Simulation summary

With DFT (PBEsol), we obtain for a (101)-oriented surface of tetragonal Nb4Mo (I4/m, #87) (slab thickness = 8.8 Å) a surface energy of 2.91 J/m^2. Calculations on a neutral Hf vacancy in HfFeIn5 (Pmmm) (28-atom cell) with DFT (r2SCAN) yield a density of states within about 0.4 eV of the Fermi energy of 0.393 states/eV per atom, a total magnetic moment per cell of 0.000 Bohr magnetons and a maximum local spin moment of 2.574 Bohr magnetons. Calculations on rhenium replacing calcium in monoclinic CaGe2O5 (16.7% Re doping) with DFT (r2SCAN) yield a total magnetic moment per cell of 3.074 Bohr magnetons. With DFT (PBEsol), we obtain for a (10-10)-oriented surface of rhombohedral CsCaI3 (R-3c, #167) (slab thickness = 10.0 Å) a surface energy of 0.19 J/m^2. Calculations on tetragonal LuAgTe2 (P-42_1m, #113) with DFT (r2SCAN) yield a volume of 28.7 Å³ per atom. Calculations on the (100) surface of Ra2MgF6 (I4/mmm) (4.1 Å film) with DFT (r2SCAN) yield a calculated minimum direct band gap of 6.978 eV. With DD-PBE0, we obtain for monoclinic Ga4AlBAs4Sb2 (Cm, #8) a calculated band gap Eg of 0.84 eV. Calculations on the (100) surface of Cs2TlCl5 (I4mm) (7.7 Å film) with DFT (PBEsol) yield a conduction band minimum below the vacuum level of 4.67 eV. Calculations on a neutral selenium vacancy (site 4 of 4) in trigonal SnPt2S2Se4 (P3m1, #156) (36-atom supercell, referenced to the pure elements) with rMS-RPBEl (remark: doubtful: it includes the strain energy of another functional's geometry) yield a formation energy of 1.59 eV. With hybrid DFT (HSE06), we obtain for a (11-20)-oriented surface of rhombohedral FrOsF6 (R-3, #148) (slab thickness = 8.1 Å) a maximum local spin moment of 1.724 Bohr magnetons. With hybrid DFT (HSE06), we obtain for trigonal RaAs2O6 (P-31m, #162) an a-axis lattice constant of 4.897 Å and a c of 6.036 Å. Calculations on a neutral cobalt vacancy in trigonal Co2AlGe2 (P-3m1, #164) (30-atom host supercell) with DFT (r2SCAN) yield a density of states within about 0.4 eV of the Fermi energy of 0.371 states/eV per atom. Calculations on monoclinic Ag4PtCu3 (C2/m, #12) with PET-OMat-S (machine-learned potential) yield an E_f of 0.06 eV atom⁻¹. With rev-vdW-DF2, we obtain for a neutral C vacancy in C (P6/mmm) (72-atom cell) (remark: doubtful) a total magnetic moment per cell of 0.109 Bohr magnetons and a maximum local spin moment of 0.024 Bohr magnetons. With DFT (r2SCAN), we obtain for monoclinic Fe3Pt6MnNi2 (C2/m, #12) (remark: not the ground state) a ν (Hill average) of 0.318, a vL (polycrystal) of 4.718 km s⁻¹, a transverse acoustic velocity vT in polycrystalline form of 2.438 km s⁻¹ and an elastic Debye temperature θD of 338.2 K. Calculations on orthorhombic TiTaIr2Co4 (Pmm2, #25) with hybrid DFT (HSE06) yield a density of states within about 0.4 eV of the Fermi energy of 0.340 states/eV per atom.